Computed values

Mo(110) (clean surface), surface Mo atom (bonded to 10 Mo, and to 2 C of the adsorbate; 0.1 Å above the adsorbate-free surface's top heavy atom) beside intact adsorbed aniline, θ = 0.89 nm⁻² by r2SCAN+rVV10 → shortest Mo-Mo bond distance 2.72 Å, d$_{max}$(Mo–Mo) 3.16 Å, shortest Mo–C bond length to the adsorbate 2.22 Å, Mo-C bond length to adsorbate (max) 2.58 Å